First-principles data

HSE06 ΔSCF on r2SCAN+rVV10 geometries run on monoclinic HfO₂ with a fluorinated (001) face carrying bridging fluorine at an areal density of 7.6 nm⁻², surface Hf atom (bonded to 4 O and 2 F, and to F of the adsorbate; 1.5 Å below the adsorbate-free surface's top heavy atom) beside reacted NF3 (split into NO (with O from the slab, with no bond to the surface) and 3 × F (on Hf)), at a coverage of 0.95/nm² (remark: its lab check passed, but had no case like this; one of several forms of this termination; the surface is metastable, as it has a lower form; other products may be lower; less sure for a transition metal in a compound) finished: Hf 4f7/2 relative binding energy (substrate line set to zero) = 1.06 eV
ωB97M-V//r2SCAN+rVV10 run on adsorbate-free anatase TiO₂(001), etch step (*Cl)2(*O)TiCl2 → the surface without it + TiCl4(g) (TiCl4 leaving; once the site has reacted with 4 HCl), surface area of 1.28 nm² per cell (remark: not checked against measurements; it's only for a move to another site; the saddle may be that of another motion; the surface is metastable, as it has a lower form) finished: activation energy E_a = 1.26 eV, reverse activation energy from the adsorbed products = 0.16 eV
RPBE ΔSCF on r2SCAN+rVV10 geometries run on clean TiN(100), Cl atom (in Cl3Si; bonded to Si, and to Ti of the surface; one of 4 alike) of the adsorbed product of the step Si2Cl6 → SiCl3* + SiCl3* (SiCl3 = trichlorosilyl), at a coverage of 0.86/nm² (remark: its lab check passed, but had no case like this; the product may have lower forms) finished: binding energy of the Cl 2p3/2 photoemission line (zero at the Fermi level, calibrated using one measured line) = 199.80 eV
TASK run on N_O defect near the interface between amorphous Al₂O₃ and the amorphous In₃GaZn₂O₈ beneath it, 0.1 Å from interface 1 in a-In₃GaZn₂O₈, coordinated by 1 Al, 1 Ga and 1 In (remark: one site in one model; includes a wider rearrangement of the stack; not converged with the cell's size; an unsure charge correction; its depth differs with its charge; the same calculation in HSE06 missed its lab check) finished: effective correlation energy U for defect charge q = +4 = 0.81 eV, effective correlation energy U for defect charge q = +3 = 0.86 eV, effective correlation energy U for defect charge q = +2 = -0.29 eV